DFT results

When neutral rhodium on the tin site in CrRh$_{2}$Sn (I4/mmm, tetragonal) (32-atom cell) is calculated with AM05 (remark: doubtful: the average over energy may be far from the value at the Fermi level itself, and can even change the other way), the density of states within about 0.4 eV of the Fermi level is 0.827 states/eV per atom. When a neutral calcium vacancy in SrCaGa$_{4}$ (F$\bar{4}$3m, cubic) (48-atom cell) is calculated with r2SCAN (remark: doubtful), the density of states within about 0.4 eV of the Fermi level is 0.497 states/eV per atom. We ran r2SCAN on neutral aluminum on the palladium site in Sr$_{2}$PdAl (R3m, rhombohedral) (28-atom cell) (remark: doubtful) and found that its density of states within about 0.4 eV of the Fermi level is 0.798 states/eV per atom. When neutral oxygen in an interstitial position in Ti$_{2}$Pt$_{9}$Ge (P4/mmm, tetragonal) (24-atom cell) is calculated with MVS, the density of states within about 0.4 eV of the Fermi level is 0.545 states/eV per atom. We ran r2SCAN on cubic perovskite SrFeO3 (Pm-3m) and found that its density of states within about 0.4 eV of the Fermi level is 0.176 states/eV per atom, its spin polarisation near the Fermi level is 11.50 % and its largest spin moment on one atom is 3.291 μB. Experimentally, SrFeO3 (Pm-3m) has an ordered moment of 2.7 μB (cubic perovskite, for Fe, 77 K, stoichiometric, helical order). When a neutral gold vacancy (site 2 of 2) in Mg$_{2}$Sc$_{2}$Au$_{2}$AgZn (P$\bar{4}$m2, tetragonal) (32-atom cell) is calculated with mBEEF, the density of states within about 0.4 eV of the Fermi level is 0.523 states/eV per atom. When TiTe$_{2}$ (P6$_{3}$mc, hexagonal) is calculated with LDA, the density of states within about 0.4 eV of the Fermi level is 0.502 states/eV per atom. When Hf substituting for Sr (16-fold site) in Sr3Ag11 (C2/m) (1 in 6) is calculated with optPBE-vdW, the density of states within about 0.4 eV of the Fermi level is 0.417 states/eV per atom. We ran r2SCAN on a neutral platinum vacancy (next to 2 Pd, 8 Pt and 2 Ru) in RuPt$_{6}$Pd (P4/mmm, tetragonal) (32-atom cell) and found that its density of states within about 0.4 eV of the Fermi level is 1.313 states/eV per atom. We ran vdW-DF3-opt1 on neutral magnesium on the indium site (site 4 of 4) in SrMg$_{2}$In$_{9}$ (P4/mmm, tetragonal) (24-atom cell) and found that its density of states within about 0.4 eV of the Fermi level is 0.448 states/eV per atom. We ran HSE06 on a neutral Sc-on-Ag antisite in Sc2Pd2Ag (P4/mbm) (30-atom cell) and found that its density of states within about 0.4 eV of the Fermi level is 0.577 states/eV per atom. When Ti$_{2}$WRu (P4/mmm, tetragonal) is calculated with vdW-DF2, the density of states within about 0.4 eV of the Fermi level is 0.857 states/eV per atom.